| Crystal | System | Theory | Remark | Result |
|---|---|---|---|---|
| Al(110) slab, initially bare, with N surface coverage of 4.4 atoms per square nanometre | 0.90 nm² surface cell | r2SCAN+rVV10 | a rebuilt layer, which a real surface needn't reach; from a provisional projection | mean ICOHP of the intact Al–Al back bonds before modification, for surface Al bonded to 1 N of the added atoms -1.86 eV; bond-averaged ICOHP for intact back bonds from surface Al with 1 added N to neighboring Al, after modification -1.56 eV |
| initially bare amorphous Al2O3, after adsorbing 14.4 HCl per nm² | 1.11 nm² cell | r2SCAN+rVV10 | a rebuilt layer, which a real surface needn't reach; from a provisional projection; one patch of a glass that a learned potential made | mean ICOHP in the unmodified structure for the back bonds to Al that remain intact when surface O binds 1 added H and is lifted -6.35 eV; average ICOHP(O–Al) after modification over the back bonds that remain intact for a lifted surface O bound to 1 added H -5.22 eV |
| initially clean RuAl(110) after adsorption of 4.0 H atoms per nm² | 1.00 nm² surface cell | r2SCAN+rVV10 | from a provisional projection; r2SCAN+rVV10's magnetism here may be an artefact | back-bond strength as mean ICOHP before modification, Ru–Al bonds that stay intact at surface Ru bonding to 1 added H -1.94 eV; bond-averaged ICOHP for intact back bonds from surface Ru with 1 added H to neighboring Al, after modification -1.86 eV |
| initially clean NiAl(110) after adsorption of 13.0 S atoms per nm² | 0.92 nm² surface cell | r2SCAN+rVV10 | a rebuilt layer, which a real surface needn't reach; from a provisional projection | back-bond strength as mean ICOHP before modification, Ni–Al bonds that stay intact at surface Ni bonding to 2 added S -1.52 eV; bond-averaged ICOHP for intact back bonds from surface Ni with 2 added S to neighboring Al, after modification -1.35 eV |